DFT results

gaseous ZrF2Cl, name: chlorodifluorozirconium; r²SCAN-D4//ωB97X-D3(BJ) (remark: not checked against measurements); adiabatic ionization energy: 7.85 eV; vertical electron affinity: 0.89 eV; adiabatic electron affinity: 0.94 eV; vertical detachment energy (VDE) of the anion: 1.00 eV
gaseous AlFBr, name: bromofluoroaluminium; B2GP-PLYP-D3(BJ)//ωB97X-D3(BJ); adiabatic ionization energy: 8.01 eV